{"formula": "Ge3MoSiW", "sg": "#8", "xc": "BEEF-vdW", "remark": "doubtful: it includes the strain energy of another functional's geometry", "formation energy [eV per atom]": -0.06}
{"formula": "Tl2PdF3Br", "sg": "Amm2", "xc": "DFT-r2SCAN", "formation energy [eV per atom]": -1.51}